compound	space group	functional	remark	result
rhombohedral BiSbAs<sub>2</sub>	R3m	rev-vdW-DF2	doubtful	lattice constant c 23.79 Å
rhombohedral WSnAg<sub>2</sub>O<sub>6</sub>	R3	DFT (LDA)	doubtful: it includes the strain energy of another functional's geometry	formation energy -1.5 eV per atom
Au8Ag3	C2/m	TM	doubtful: it includes the strain energy of another functional's geometry	formation energy 0.0 eV per atom
cubic SnCoIrV	F-43m	SevenNet-0 (machine-learned potential)	-	formation energy -0.2 eV per atom